With r2SCAN+rVV10, we obtain for a free-standing (-111) film of 6 cation layers cut from monoclinic (P21/c) HfO2 (bare, doped with 1 Nb for Hf and 1 N for O per 44 Å² cell, dopants in the middle layers) (remark: not checked against measurements) a mean change on doping in the bond vectors of cation layer 1, counted from the surface, mean of both faces of 0.01 Å, a mean change on doping in the bond vectors of cation layer 2, counted from the surface, mean of both faces of 0.02 Å and a mean change on doping in the bond vectors of cation layer 3, counted from the surface, mean of both faces of 0.06 Å.

Calculations on an isolated slab of 6 cation layers cleaved from bulk Fm-3m fluorite CeO2 parallel to (111) (1×2 cell, bare, doped with 1 Hf for Ce per 102 Å² cell, dopants in the second cation layer) with r2SCAN+rVV10 (remark: not checked against measurements) yield a mean change on doping in the bond vectors of cation layer 1, counted from the face near the dopants of 0.03 Å, a mean change on doping in the bond vectors of cation layer 2, counted from the face near the dopants of 0.05 Å, a mean change on doping in the bond vectors of cation layer 3, counted from the face near the dopants of 0.02 Å, a mean change on doping in the bond vectors of cation layer 4, counted from the face near the dopants of 0.01 Å, a mean change on doping in the bond vectors of cation layer 5, counted from the face near the dopants of 0.00 Å and a mean change on doping in the bond vectors of cation layer 6, counted from the face near the dopants of 0.00 Å.

With r2SCAN+rVV10, we obtain for an unsupported (100) nanosheet comprising 6 cationic layers of orthorhombic Pca21-ZrO2 (polar axis c, 1×2 cell, bare, doped with 1 Al for Zr and 1 F for O per 51 Å² cell, dopants in the second cation layer) (remark: not checked against measurements) a mean change on doping in the bond vectors of cation layer 1, counted from the face near the dopants of 0.53 Å, a mean change on doping in the bond vectors of cation layer 2, counted from the face near the dopants of 0.38 Å, a mean change on doping in the bond vectors of cation layer 3, counted from the face near the dopants of 0.07 Å, a mean change on doping in the bond vectors of cation layer 4, counted from the face near the dopants of 0.02 Å, a mean change on doping in the bond vectors of cation layer 5, counted from the face near the dopants of 0.01 Å and a mean change on doping in the bond vectors of cation layer 6, counted from the face near the dopants of 0.01 Å.

Calculations on an unsupported (100) nanosheet comprising 6 cationic layers of orthorhombic Pca21-HfO2 (polar axis c, 1×2 cell, bare, doped with 2 Gd for Hf and 1 O vacancy per 51 Å² cell, dopants in the middle layers) with r2SCAN+rVV10 (remark: not checked against measurements; the doped film is only metastable) yield a mean change on doping in the bond vectors of cation layer 1, counted from the surface, mean of both faces of 0.17 Å, a mean change on doping in the bond vectors of cation layer 2, counted from the surface, mean of both faces of 0.21 Å and a mean change on doping in the bond vectors of cation layer 3, counted from the surface, mean of both faces of 0.23 Å.